TiOBr2 (Imm2, orthorhombic), (010) surface
functional: r2SCAN+rVV10
ionization potential (semilocal DFT): 7.09 eV
semilocal EA: 5.41 eV